Simulation summary

When one Cl atom replacing one O atom in a-InGaZnO4 at a reduced density of 5.24 g/cm³ (on a fourfold-coordinated O site with Ga (1.86, 1.90 Å) and Zn (2.03, 2.27 Å) neighbors in the defect-free host) is calculated with HSE06 (relaxed in HSE06) (remark: a learned potential made the glass; not checked against measurements; one site in one model; it settled at another place or with other bonds; includes a lasting rearrangement of the glass), the Fermi level, counted upwards from the conduction band minimum, at which the ion takes two electrons and parts into a neutral O vacancy and a distant ion (charge +1) is 0.48 eV.